Computed values

With DFT-r2SCAN, we obtain for Hf2SnO6 in Pnnm, #58 a ρ of 8.49 g/cm^3, a formation energy with respect to competing phases of 30 meV atom⁻¹ and a cohesive energy (E_coh) of 6.80 eV/atom. With DFT-r2SCAN, we obtain for RbCrO2 in R-3m, #166 (remark: the magnetic order is undecided) a maximum on-site magnetic moment of 2.51 Bohr magnetons, a magnetization of 0.67 T and an energy change from FM to the most stable non-FM ordering of -0.3 meV per magnetic atom.